DFT results

| compound | case | method | remark | result |
|---|---|---|---|---|
| amorphous HfO2 with 6.7 OH per nm² | reaction Hf(NMe2)4 → HfC8H24N4(H)* (in which the surface's O-H bond parts, with what it took from the surface in brackets; Hf(NMe2)4 = tetrakis(dimethylamido)hafnium) at a full inhibitor layer of trimethoxy(phenyl)silane (bound by SiPh(OMe)3 + H* → SiC8H11O2* + CH4O; 2.5 per nm²), 1.19 nm² cell | r²SCAN+rVV10 | a surface atom is drawn up, over an unknown barrier; an unconfirmed saddle; one patch of a glass that a learned potential made | Bader charge of the reacting O atom at the transition state -1.44 e; Bader charge of the reacting H atom at the transition state 0.56 e; Bader charge of the reacting N atom at the transition state -1.21 e |
| the aqueous half-reaction [Ru(NH3)5(H2O)]³⁺ + e⁻ ⇌ [Ru(NH3)5(H2O)]²⁺ | - | LC-ωPBE-D3(BJ)/SMD//B3LYP-D4 with no outer waters and a literature proton hydration energy | the same calculation in ωB97M-V/SMD missed its lab check; the method's mean absolute error on like measurements is 0.44 V | standard reduction potential vs SHE 0.10 V |
| bare TiN(100) surface | reaction Ru(tmm)(CO)3 → Ru(tmm)(CO)2* + CO* (Ru(tmm)(CO)3 = tricarbonyl(trimethylenemethane)ruthenium) at a full inhibitor layer of aniline (bound by aniline → C6H6N* + ½ H2; 4.5 per nm²), less one molecule per cell,, 1.78 nm² cell, gas at 10 Pa | transition-state theory on optB88-vdW//r²SCAN+rVV10 | not checked against measurements; from a constrained structure, not a true saddle; with estimated vibrations | Arrhenius activation energy of the reaction from the adsorbed state (250 °C) 0.84 eV; log10 of the rate constant of the reaction from the adsorbed state in s⁻¹ (250 °C) 5.0; log10 of the reverse rate constant in s⁻¹ (250 °C) 8.7; log10 of the forward rate per site in s⁻¹, ignoring the reverse reaction (250 °C) -4.6 |
| reactant-side complex (gas-phase silylation, GaF3 + SiH4 → Ga(SiH3)F2 + HF) | singlet | PBE0-D3(BJ)//ωB97X-D3(BJ) | not checked against measurements | enthalpy at 298 K relative to the separated reactants -31.8 kJ/mol |